DFT results

H6KNaRbRh in P3m1
functional: GGA-PBEsol
electron band mass: 0.87 m_0

Li3Au3H4F2 in Cm
functional: r²SCAN
electron band mass: 0.23 m_0

CdMg5SSe3Te2 in Pmm2
functional: r²SCAN
electron band mass: 0.27 m_0

Br2CdCl2I2IrRb in P1
functional: r²SCAN
electron band mass: 1.46 m_0

In2N4ZnZr in I-4
functional: r²SCAN
electron band mass: 0.40 m_0

C2CuK in P4/mmm
functional: HISS+SOC
electron band mass: 0.57 m_0

HgP2 in Pna2_1
functional: GGA-PBEsol
remark: doubtful
electron band mass: 0.23 m_0

CuAl2PS2 in I-4m2
functional: GGA-PBEsol
electron band mass: 0.36 m_0

K2Li4PSb in Pmm2
functional: PBEsol+D4
electron band mass: 0.29 m_0

Be2Mg2STe3 in P-4m2
functional: PBEsol+D3
electron band mass: 0.31 m_0

Sn4F4I3Br in Cm
functional: rVV10
electron band mass: 0.43 m_0

Al3GaP3Sb in Pmm2
functional: optB88-vdW
electron band mass: 0.22 m_0

Br2GaI in C2/m
functional: r2SCAN+D3(BJ)
electron band mass: 0.57 m_0

CuAg2C3N3Se3 in Cm
functional: GGA-PBEsol
electron band mass: 0.45 m_0

AlAuS2 in P4_2/m
functional: DFT-LDA
electron band mass: 0.41 m_0

Cd5MgSTe5 in P3m1
functional: r²SCAN
electron band mass: 0.15 m_0

Li2Se3Si in Imm2
functional: r²SCAN
electron band mass: 0.40 m_0

Ba2Br7Ca2I in Cm
functional: rev-vdW-DF2
electron band mass: 0.39 m_0

BrTeY in P4/nmm
functional: MS2
electron band mass: 0.40 m_0

Ti2Ru3Sn in P-3m1
functional: r²SCAN
electron band mass: 0.77 m_0

Zn3Hg3SeTe5 in Pmm2
functional: r²SCAN
electron band mass: 0.04 m_0

ZnP2 in Pna21
functional: DFT-LDA
electron band mass: 0.49 m_0

Cl4NaOTa in C2
functional: GGA-PBEsol
electron band mass: 1.05 m_0

MgPb2SnTe4 in C2/m
functional: r²SCAN
electron band mass: 0.21 m_0